TPSS run on monoclinic CoAsP (P21/c) finished: effective mass of electrons = 1.04 m_0
r2SCAN+D3(BJ)-ATM run on monoclinic La2ScInO6 (P21/c) finished: effective mass of electrons = 0.63 m_0